Q: What does r2SCAN give for a Zn atom (bonded to 4 O at 1.89 to 2.03 Å) in amorphous In-Ga-Zn oxide (In:Ga:Zn = 1:3:6) (defect-free, quenched sample 6) (remark: such values missed their lab check; a learned potential made the glass)?
A: The ⁶⁷Zn quadrupolar coupling constant C_Q is 20.2 MHz and the electric field gradient asymmetry parameter is 0.80.

Task: estimate the r2SCAN result for a Zn atom (bonded to 4 O at 1.89 to 2.09 Å) in a-In-Zn-O (cation ratio In:Zn = 1:2) (pristine structure from quench run 7) (remark: such values missed their lab check; a learned potential made the glass).
Answer: ⁶⁷Zn quadrupolar coupling constant C_Q -28.6 MHz and electric field gradient asymmetry parameter 0.77

Task: estimate the HSE06 on r2SCAN geometries result for a Zn atom (bonded to 4 O; 3.54 Å from the defect) (the higher in coupling of 2 such) at an O vacancy (charge +2; the missing O was bonded to 1 In and 2 Zn; nearest metals Zn at 2.0 Å, In at 2.1 Å, Zn at 2.4 Å, Zn at 3.4 Å and Zn at 3.4 Å) in a-In-Zn-O (cation ratio In:Zn = 1:1) (remark: such values missed their lab check; a learned potential made the glass; includes a lasting rearrangement of the glass).
Answer: ⁶⁷Zn quadrupolar coupling constant C_Q 22.1 MHz

Task: estimate the HSE06 on r2SCAN geometries result for a Zn atom (bonded to 4 O at 1.84 to 2.17 Å) in amorphous Ga-Zn oxide (Ga:Zn = 1:2) (defect-free, quenched sample 3) (remark: such values missed their lab check; a learned potential made the glass).
Answer: ⁶⁷Zn quadrupolar coupling constant C_Q -29.8 MHz

Task: estimate the r2SCAN result for a Zn atom (bonded to 4 O; 3.93 Å from the defect) at an O vacancy (charge 0; the missing O was bonded to 2 In and 2 Zn; nearest metals Zn at 1.4 Å, In at 1.8 Å, Zn at 1.9 Å, In at 2.5 Å and In at 3.5 Å) in a-InGaZnO (In:Ga:Zn = 2:1:3) (remark: such values missed their lab check; a learned potential made the glass).
Answer: ⁶⁷Zn quadrupolar coupling constant C_Q -22.9 MHz and electric field gradient asymmetry parameter 0.20

Q: What does r2SCAN give for a Zn atom (bonded to 4 O; 2.35 Å from the defect) at interstitial H (charge +1; as a hydroxyl; nearest metals Zn at 2.4 Å, Zn at 2.4 Å, Zn at 2.5 Å, In at 2.7 Å and Zn at 2.7 Å) in a-In-Zn-O (cation ratio In:Zn = 1:5) (remark: such values missed their lab check; a learned potential made the glass)?
A: The ⁶⁷Zn quadrupolar coupling constant C_Q is 12.7 MHz and the electric field gradient asymmetry parameter is 0.85.

Q: What does HSE06 on r2SCAN geometries give for a Zn atom (bonded to 5 O at 1.92 to 2.32 Å) in a-Ga-Zn-O (cation ratio Ga:Zn = 1:1) (pristine structure from quench run 4) (remark: such values missed their lab check; a learned potential made the glass; the sign means little, as η is near 1)?
A: The ⁶⁷Zn quadrupolar coupling constant C_Q is -19.7 MHz.

Task: estimate the LAK on r2SCAN geometries result for a Zn atom (bonded to 5 O; 3.78 Å from the defect) at an O vacancy (charge 0; the missing O was bonded to 3 In; nearest metals In at 1.5 Å, In at 2.2 Å, In at 2.6 Å, In at 3.5 Å and Zn at 3.5 Å) in a-InGaZnO (In:Ga:Zn = 5:1:6) (remark: such values missed their lab check; a learned potential made the glass; includes a lasting rearrangement of the glass).
Answer: ⁶⁷Zn quadrupolar coupling constant C_Q -24.6 MHz

Q: What does HSE06 on r2SCAN geometries give for a Zn atom (bonded to 4 O; 3.87 Å from the defect) at an O vacancy holding two H (charge 0; as two H on metals; the missing O was bonded to 1 Ga and 2 Zn; nearest metals Ga at 1.9 Å, Zn at 1.9 Å, Zn at 2.1 Å, Zn at 3.1 Å and Ga at 3.3 Å) in a-InGaZnO (In:Ga:Zn = 1:1:2) (remark: such values missed their lab check; a learned potential made the glass)?
A: The ⁶⁷Zn quadrupolar coupling constant C_Q is -31.8 MHz.

Q: What does r2SCAN give for a Zn atom (bonded to 4 O; 3.56 Å from the defect) at interstitial H (charge -1; as H on metal; nearest metals Zn at 1.7 Å, Zn at 1.8 Å, Zn at 2.8 Å, Zn at 3.3 Å and Zn at 3.4 Å) in amorphous Ga-Zn oxide (Ga:Zn = 1:5) (remark: such values missed their lab check; a learned potential made the glass; usually not the lowest form at this charge)?
A: The ⁶⁷Zn quadrupolar coupling constant C_Q is 25.9 MHz and the electric field gradient asymmetry parameter is 0.35.

Task: estimate the LAK on r2SCAN geometries result for a Zn atom (bonded to 4 O and 1 H; to 4 O without the defect; 2.24 Å from the defect) at interstitial H (charge -1; as H on metal; nearest metals Zn at 1.7 Å, In at 1.9 Å, Zn at 2.2 Å, In at 2.5 Å and Zn at 2.9 Å) in a-In-Zn-O (cation ratio In:Zn = 1:3) (remark: such values missed their lab check; a learned potential made the glass; usually not the lowest form at this charge).
Answer: ⁶⁷Zn quadrupolar coupling constant C_Q -13.5 MHz

Task: estimate the r2SCAN result for a Zn atom (bonded to 5 O; to 4 O without the defect; 2.55 Å from the defect) at interstitial H (charge -1; as a hydroxyl; nearest metals Zn at 2.3 Å, Zn at 2.5 Å, Zn at 2.5 Å, Zn at 2.6 Å and Zn at 2.9 Å) in a-InGaZnO (In:Ga:Zn = 1:1:4) (remark: such values missed their lab check; a learned potential made the glass; metals trap two of the electrons, and in HSE06 such forms are almost never as stable as charge +1; includes a lasting rearrangement of the glass).
Answer: ⁶⁷Zn quadrupolar coupling constant C_Q 18.3 MHz and electric field gradient asymmetry parameter 0.14

Q: What does HSE06 on r2SCAN geometries give for a Zn atom (bonded to 4 O at 1.93 to 2.04 Å) (the lower in coupling of 2 such) in amorphous In-Ga-Zn oxide (In:Ga:Zn = 1:2:1) (defect-free, quenched sample 5) (remark: such values missed their lab check; a learned potential made the glass)?
A: The ⁶⁷Zn quadrupolar coupling constant C_Q is 13.2 MHz.

Task: estimate the HSE06 on r2SCAN geometries result for a Zn atom (bonded to 4 O; 3.60 Å from the defect) at an O vacancy (charge +2; the missing O was bonded to 3 Ga; nearest metals Ga at 1.6 Å, Ga at 2.1 Å, Ga at 2.7 Å, Ga at 2.7 Å and In at 3.2 Å) in InGaZnO₄ (amorphous, quench rate = 3 K/ps) (remark: such values missed their lab check; a learned potential made the glass; includes a lasting rearrangement of the glass).
Answer: ⁶⁷Zn quadrupolar coupling constant C_Q -13.7 MHz